Calculations on AlInMgO4 in Imma with GGA-PBEsol yield a cell volume per atom of 11.2 Å³/atom.
Calculations on YCa2SbO6 in R3 with r2SCAN+D3(BJ) yield a cell volume per atom of 13.3 Å³/atom.